1. a-InGaZnO$_{4}$ (low density, 5.24 g/cc), O atom (bonded to 1 In and 2 Ga at 1.84 to 2.09 Å), pristine structure from quench run 4: r²SCAN with semicore states (remark: such values missed their lab check; a learned potential made the glass) oxygen-17 quadrupolar coupling C_Q 5.22 MHz
2. amorphous phase of In-Ga-Zn-O with 2:2:1 cation stoichiometry, O atom (bonded to 1 In, 1 Ga and 1 Zn at 1.82 to 2.13 Å), pristine structure from quench run 2: HSE06 on r²SCAN geometries (remark: such values missed their lab check; a learned potential made the glass) oxygen-17 quadrupolar coupling C_Q 5.47 MHz
3. amorphous In-Ga-Zn oxide (In:Ga:Zn = 1:3:2), O atom (bonded to 1 In and 2 Zn; 2.97 Å from the defect) at interstitial H (charge -1; as a hydroxyl; nearest metals Ga at 2.4 Å, Ga at 2.5 Å, Zn at 2.6 Å, Zn at 2.7 Å and In at 2.8 Å): r²SCAN (remark: such values missed their lab check; a learned potential made the glass; metals trap two of the electrons, and in HSE06 such forms are almost never as stable as charge +1; the sign means little, as η is near 1) oxygen-17 quadrupolar coupling C_Q -4.71 MHz, asymmetry parameter η of the electric field gradient tensor 0.99
4. amorphous phase of In-Ga-Zn-O with 3:1:2 cation stoichiometry, O atom (bonded to 1 In and 2 Zn at 1.90 to 2.16 Å), pristine structure from quench run 4: r²SCAN (remark: such values missed their lab check; a learned potential made the glass) oxygen-17 quadrupolar coupling C_Q 3.06 MHz, asymmetry parameter η of the electric field gradient tensor 0.30
5. amorphous phase of In-Ga-Zn-O with 2:1:1 cation stoichiometry, O atom (bonded to 2 In and 1 Ga; 3.15 Å from the defect) at interstitial H (charge -1; as H on metal; nearest metals Ga at 1.6 Å, Zn at 2.4 Å, In at 2.7 Å, In at 3.3 Å and In at 3.3 Å): HSE06 on r²SCAN geometries (remark: such values missed their lab check; a learned potential made the glass; usually not the lowest form at this charge) oxygen-17 quadrupolar coupling C_Q 5.50 MHz
6. amorphous phase of In-Ga-Zn-O with 5:1:6 cation stoichiometry, O atom (bonded to 1 Ga and 2 Zn; to 1 In, 1 Ga and 2 Zn without the defect; 2.92 Å from the defect) at an O vacancy (charge +2; the missing O was bonded to 1 In, 1 Ga and 1 Zn; nearest metals Zn at 2.4 Å, Ga at 2.7 Å, In at 2.8 Å, Zn at 3.2 Å and Zn at 3.3 Å): r²SCAN (remark: such values missed their lab check; a learned potential made the glass) oxygen-17 quadrupolar coupling C_Q 4.05 MHz, asymmetry parameter η of the electric field gradient tensor 0.72
7. amorphous phase of In-Ga-Zn-O with 1:2:1 cation stoichiometry, O atom (bonded to 1 In, 1 Ga and 2 Zn; 3.37 Å from the defect) at interstitial H (charge -1; as H on metal; nearest metals Ga at 1.7 Å, In at 2.1 Å, In at 2.4 Å, Zn at 2.8 Å and In at 3.0 Å): r²SCAN (remark: such values missed their lab check; a learned potential made the glass; usually not the lowest form at this charge; includes a lasting rearrangement of the glass) oxygen-17 quadrupolar coupling C_Q -4.11 MHz, asymmetry parameter η of the electric field gradient tensor 0.46